[DFT-LDA] ordered Al0.5Ga0.5N (Cmmm): heat of formation = -1.18 eV/atom
[HSE06 hybrid DFT] TaScBa2O6 (C2/m): mean atomic volume = 13.9 Å³/atom